Calculated properties

formula & symmetry & case & functional & γ$_{surf}$ [J m⁻²] \\
\hline
YBiO & P4/nmm, no. 129 & (1 0 1) surface plane & r²SCAN & 0.46 \\